Ti6VIr5 [Immm] was studied in DFT-r2SCAN, where its shortest Ti–V distance equals 2.64 Å and its shortest Ti–Ir distance equals 2.66 Å.

Within DFT-r2SCAN, Y3Pd5 [Cmcm] is found to have a bulk modulus B of 107 GPa.

Within DFT-r2SCAN, L12 YPt3 [Pm-3m] is found to have an electric field gradient Vzz at Y of 0.00 ×10²¹ V/m².

Within r2SCAN+rVV10, Li2BeBr4 [I-42m] is found to have a formation enthalpy of -1.47 eV per atom.

Within DFT-r2SCAN, La8Ni2C [C2/m] is found to have a shortest La–C distance of 2.61 Å and a shortest La–Ni distance of 2.76 Å.

Within DFT-r2SCAN, SrLu2F8 [C2/m] is found to have a V/N of 12.7 Å³/atom.

Ba3Y2UO9 [P-3m1] was studied in DFT-r2SCAN, where its valence-band separation Ev1 − Ev2 equals 0.02 eV.

Bi2MgF12 [P-1] was studied in r2SCAN+rVV10, where its 6s-projected electron count per Bi site in the occupied bands equals 0.9, its mean energy of the filled bismuth 6s states measured from the valence band edge equals -7.75 eV, its 6p-projected electron count per Bi site in the occupied bands equals 0.8, its mean energy of the filled bismuth 6p states measured from the valence band edge equals -3.24 eV, its 2p-projected electron count per F site in the occupied bands equals 5.6 and its mean energy of the filled fluorine 2p states measured from the valence band edge equals -1.39 eV.

Within DFT-r2SCAN, Hf3Cu [P4/mmm] (remark: metallic, and in good metals electrons carry most of the heat) is found to have a Wiedemann–Franz estimate of κe at room temperature of 14 W/(m·K), a ratio of bulk to shear moduli (K/G) of 2.21, a longitudinal speed of sound of 3.87 km/s, a transverse sound velocity of 2.06 km/s, an average speed of sound of 2.30 km/s, a T_Debye of 254 K and a minimum lattice thermal conductivity of 0.61 W/(m·K).

Within r2SCAN+rVV10, Sr2PdCuSb2 [P-6m2] is found to have a lightness (L*) of 69, a CIELAB a* of 1, a b* coordinate in CIELAB colour space of -2 and a chroma in the CIE L*a*b* colour space of 2.

Within DFT-r2SCAN, SrPd9As2 [I41/amd] is found to have a ρλ along the worst axis of 34.2 ×10⁻¹⁶ Ω m².

Within r2SCAN+rVV10, Tl5SbSe4 [C2/m] is found to have a density-of-states mass of conduction electrons of 0.69 m0, an effective DOS Nc (T = 300 K) of 1.4e+19 cm^-3, a ΔE to next CB of 0.92 eV, a mh of 0.28 m0, a density-of-states mass md* for holes of 0.86 m0 and a VB effective density of states at room temperature of 2e+19 cm^-3.